formula	symmetry	case	functional	remark	result
trigonal ordered Cs1.5Rb1.5Bi	No. 156	(11-20) surface, 9.7 Å thin film	DFT (PBEsol)	doubtful	E_vac − EF 2.42 eV
tetragonal K2CuO2	No. 139	(110) surface, 10.9 Å thin film	DFT (PBEsol)	-	E_vac − EF 3.67 eV
monoclinic BaPt2Sb2	No. 12	-	DFT (LDA)	doubtful: it includes the strain energy of another functional's geometry	formation energy -0.79 eV atom⁻¹
theta-aluminum oxide	No. 12	-	DFT (r2SCAN)	-	average distance d_avg from Al to the 4 nearest atoms 1.826 Å
orthorhombic MgLaSn	No. 69	-	hybrid DFT (HSE06)	-	calculated VBM–CBM gap 0.00 eV
tetragonal Mg3PtAu2	No. 123	(101) surface, 9.1 Å thin film	hybrid DFT (HSE06)	-	E_vac − EF 3.78 eV
hexagonal Ti4GaC2As	No. 187	Ta replacing Ti (Ta_Ti) (site 2 of 2), sublattice concentration 1/16	hybrid DFT (HSE06)	-	DOS within ~0.4 eV of EF 0.357 states/eV per atom
tetragonal Rh4PdAl5	No. 123	-	rev-vdW-DF2	-	DOS within ~0.4 eV of EF 0.306 states/eV per atom